At the RPBE//r2SCAN+rVV10 level, the reaction O-Mn(C5H5)* + H2S → O-Mn(SH)* + CpH (co-reactant's ligand exchange; following O-H* + MnCp2 → O-Mn(C5H5)* + CpH; the grafted Mn is bonded to one O and one OH of the surface) on α-cristobalite SiO<sub>2</sub>(101) terminated by 4.9 non-geminal single silanol groups per nm² (1.63 nm² cell) (remark: r2SCAN+rVV10 missed its lab check on barriers; the reference surface isn't in its lowest form; the reference surface relaxed to a lower form) shows an activation barrier (from the adsorbed state) of 0.12 eV, a transition-state energy (relative to the separated reactants) of 0.19 eV, a reverse barrier (from the adsorbed products) of 0.71 eV and an overall barrier (largest rise from any state to a later one, desorption included) of 0.19 eV.